Simulation summary

PBEsol (partly with r²SCAN force constants) + T-matrix gives the point defect Mg_C in 4H-silicon carbide in P63mc, #186 (magnesium shifted off the quasicubic carbon position in the 4H phase, relaxed geometry, net charge +2, 2 unpaired electrons) (remark: not checked against measurements; the defect's scattering is probably a little low; a weak resonance can come from the cell's size; leaves out scattering by the defect's spin or reorientation; from a small supercell, whose images affect the defect strongly) a resonant phonon-scattering frequency of 3.0 THz.